SnGeSe2 (space group Pmc21, #26), ultrathin sheet, 3 layers by rev-vdW-DF2 -> cleavage energy Ecl 0.52 J/m2
Na2Cd3SeS3 (space group R3m, #160) by PET-OMAD-S (machine-learned potential) -> E_form -0.70 eV/atom
CeAsS (space group P4/nmm, #129), (100)-oriented surface, 3.9 Å film by r2SCAN meta-GGA -> total magnetic moment per atom 0.30 Bohr magnetons per atom
geikielite (magnesium titanium trioxide) (space group R-3, #148) by DFT-LDA -> crystallographic density Dx 4.029 g cm⁻³, mean NN distance 1.889 Å, unit-cell edge length a 5.006 Å, c-axis length 13.69 Å, mean nearest-neighbour (NN) distance of titanium for a coordination number of 6 1.963 Å; vs expt.: density = 3.91 g/cm³ (single crystal, synthetic crystals, specific gravity), a = 5.07, c = 13.95 Å (geikielite)
In3Ga2As3Sb2 (space group Cm, #8), neutral As-on-In antisite defect (As_In) (next to 1 As and 3 Sb), 30-atom cell by r2SCAN meta-GGA (remark: doubtful) -> net magnetic moment of the simulation cell (spin only) 0.223 Bohr magnetons, maximum site-projected spin moment 0.049 Bohr magnetons
MgCd3Se2Te2 (space group P3m1, #156) by DFT (PBE) -> frequency of the lowest Γ-point optical mode (negative values denote imaginary frequencies) 26.04 cm⁻¹
WSSe, sheet by DFT (PBE) -> unit-cell edge length a 3.253 Å, thickness between the outermost atoms 3.253 Å
Ni2GeSi (space group Pmn21, #31), (100)-oriented surface, 8.4 Å film by DFT (PBEsol) -> work function 4.77 eV
SnSSe (space group P3m1, #156), Cl dopant on a Se site (Cl_Se) (site 1 of 2), 1 in 8 by PET-OMAD-S+D3(BJ) (machine-learned potential) -> substitution energy -1.15 eV
InGa2Se2S (space group Cm, #8) by PET-OMAD-S+D3(BJ) (machine-learned potential) -> incompressibility 37 GPa
aluminium monoxycarbide (Al2CO) (space group Ima2, #46), (100)-oriented surface, 7.9 Å film by HSE06 hybrid DFT -> electron affinity (EA) 4.23 eV
ditantalum pentoxide (Ta2O5) (space group Cmmm, #65) by r2SCAN meta-GGA -> E_form -3.07 eV/atom; vs expt.: Ta2O5 (β, orthorhombic): formation enthalpy = -2047.3 kJ/mol
zinc monoselenide (ZnSe), film with its surfaces parallel to the (10-10) planes, about 10 Å thick, with O for the outermost Se by PBE+D3(BJ) -> calculated direct gap Eg,dir 0.919 eV
GeSi2N4 (space group P21/m, #11), (010)-oriented surface, 6.0 Å film by DFT (PBE) -> electron affinity (EA) 4.61 eV
CsRbAgInCl6 (space group F-43m) by PET-OMat-S (machine-learned potential) -> V/N 29.9 Å^3/atom
PbSiGe2 (space group Cm, #8), (010)-oriented surface, 8.4 Å film by DFT-LDA (remark: doubtful: it includes the strain energy of another functional's geometry) -> specific surface energy 0.93 J/m2